| crystal | symmetry | system | functional | remark | result |
|---|---|---|---|---|---|
| KCu2TaSe4 | Ama2 | - | derived from HSE06, and from the study of doping limits (r²SCAN+rVV10, against HSE06's band edges) | - | doping-limit window width 1.96 eV |
| Sm2Mg2Zn15 | #166 | - | DFT (r2SCAN) | 4f moments left out | net magnetic moment μ 0.0 μ_B/atom |
| (0001)-oriented SrIn2 surface | #194 | - | r²SCAN+rVV10 | - | surface energy 0.9 J m⁻² |
| Sn7GeO16 | #5 | - | r²SCANh | - | volumetric mass density 7.05 g/cm^3; formation energy with respect to competing phases 37 meV/atom |
| Sr2Mg12Pt7 | P-6 | - | DFT (r2SCAN) | - | atomic volume 20 Å^3/atom |
| YSc2S4 | #63 | - | DFT (r2SCAN) | - | enthalpy of formation -2.3 eV atom⁻¹ |
| Cs2MgF4 | #139 | - | r²SCAN+rVV10 | - | volumetric mass density 4.85 g/cm^3; formation energy with respect to competing phases -4 meV/atom; cohesion energy 4.39 eV atom⁻¹ |
| (10-11)-oriented Sr3Co2O6 surface | #167 | - | DFT (r2SCAN) | may be polar | surface energy 1.1 J m⁻² |
| YRuSn2 | #63 | - | DFT (r2SCAN) | - | enthalpy of formation -0.6 eV atom⁻¹ |
| (010)-oriented Pd13Al2 surface | #12 | - | DFT (PBEsol) | - | surface energy 2.0 J m⁻² |
| Ba2Cd2(PO4)2(SeO3) | #14 | - | DFT (r2SCAN) | - | enthalpy of formation -2.3 eV atom⁻¹ |
| (001)-oriented Sc3SbS surface | #62 | - | r²SCAN+rVV10 | - | surface energy 1.3 J m⁻² |
| Bi2CoFeO6 | #146 | - | hybrid DFT (HSE06) | - | calculated band gap 3.0 eV |
| GaAlSe3 | #9 | Ru-on-Ga substitution | the study of a defect in HSE06 (with r²SCAN+rVV10's lattice and size correction) | - | donor ionisation energy E_C − E_D calculated with HSE06 1.80 eV; defect acceptor ionization energy E_A − E_V calculated with HSE06 1.47 eV; HSE06 ionization energy of the deepest defect level, measured from the nearer band edge 1.06 eV |
| (10-11)-oriented HfMoC2 surface | #160 | - | DFT (r2SCAN) | - | surface energy 2.9 J m⁻² |
| beta-PbO | #57 | Au-on-Pb substitution | r²SCAN+rVV10, against HSE06's band edges | - | position of the defect's donor level below E_CBM 1.59 eV; acceptor CTL w.r.t. VBM 1.37 eV; ionisation energy of the defect's deepest level with respect to the closer band edge 1.37 eV; defect-related photoluminescence (PL) peak energy 0.52 eV; classical capture barrier height in the configuration coordinate diagram 0.06 eV |
| Ti2SnO6 | #162 | Co-on-Ti substitution | r²SCAN, against HSE06's band edges | - | position of the defect's donor level below E_CBM 2.63 eV; acceptor CTL w.r.t. VBM 1.48 eV; ionisation energy of the defect's deepest level with respect to the closer band edge 1.48 eV |
| ScV3O9 | #15 | - | r²SCAN+U | - | bulk modulus B_0 34 GPa |
| rutile SnO2 | #136 | As-on-Sn substitution | a hydrogen-like model (on r²SCAN's band mass) | a hydrogen-like estimate | E_C − E_D (DD-RSH-CAM) 0.03 eV; distance of the deepest charge transition level from the closer band edge, calculated with DD-RSH-CAM 0.03 eV |
| NaInSn2 | #19 | - | DFT (r2SCAN) | - | volumetric mass density 5.20 g/cm^3; formation energy with respect to competing phases 3 meV/atom; cohesion energy 2.69 eV atom⁻¹ |
| KVMoO6 | #62 | - | DFT (r2SCAN) | - | volumetric mass density 3.65 g/cm^3; formation energy with respect to competing phases 19 meV/atom; cohesion energy 5.47 eV atom⁻¹ |
| K2Sb4O11 | #12 | - | DFT (r2SCAN) | - | enthalpy of formation -1.7 eV atom⁻¹ |
| Ag2HgSnSe2S2 | #5 | - | r²SCAN+rVV10 | - | calculated minimum direct energy gap 0.20 eV |
| Co5Ru11 | #123 | - | DFT (r2SCAN) | - | highest magnetic moment on any atom 2.26 μ_B; μ_0M_s 1.28 T; abs((N_↑ − N_↓)/(N_↑ + N_↓)) at E_F 23 %; FM stabilisation energy against the most favourable competing order 14 meV per magnetic atom |
| Bi2TeS2 | #160 | - | hybrid DFT (HSE06) | - | calculated band gap 1.0 eV |
| Mg3Hg12WS16 | #217 | - | r²SCAN+rVV10 | the magnetic order is undecided | highest magnetic moment on any atom 0.40 μ_B; μ_0M_s 0.01 T; abs((N_↑ − N_↓)/(N_↑ + N_↓)) at E_F 55 %; FM stabilisation energy against the most favourable competing order 0.0 meV per magnetic atom |
| Cs2Y2Sb2Se9 | C2/m | - | hybrid DFT (HSE06) | - | calculated minimum direct energy gap 1.60 eV |
| (111)-oriented Ba3SrRu2O9 surface | #15 | - | r²SCAN+rVV10 | may be polar | surface energy 1.2 J m⁻² |
| BiThTe | #129 | - | r²SCAN+rVV10 | - | degree of elongation of the equilibrium particle shape 1; equilibrium crystal shape (ECS) flatness 1.141; dominant facet family's share of the equilibrium crystal shape (ECS) area 44 %; average surface energy of the equilibrium crystal shape 0.70 J m⁻²; formation energy E_f of 5 nm NPs -0.916 eV atom⁻¹; sphericity of the Wulff shape 0.93 |
| (11-23)-oriented Sr2Rh3Cu surface | #166 | - | DFT (r2SCAN) | - | surface energy 1.2 J m⁻² |
| HoPO4 | I41/amd | - | hybrid DFT (HSE06) | 4f levels left out | calculated band gap 8.1 eV |
| Sr3Ga3N5 | C2/c | - | DFT (r2SCAN) | - | shear modulus of elasticity 44 GPa; elastic modulus 114 GPa |